First-principles data

MACE-MPA-0 (machine-learned potential) run on orthorhombic CrN2W (Pmm2, No. 25), -0.8% biaxial strain in the (001) plane finished: cell volume per atom = 9.0 Å^3/atom
PET-MAD-S 1.6 (machine-learned potential) run on scheelite-type O4RbRe finished: cell volume per atom = 18.5 Å^3/atom
MACE-MPA-0 (machine-learned potential) run on trigonal Fe4MoTa (P-3m1, No. 164), +1.2% biaxial strain in the (0001) plane finished: cell volume per atom = 12.9 Å^3/atom
DFT-r2SCAN run on Lu2Si2S7 (C2/m) finished: cell volume per atom = 23.6 Å^3/atom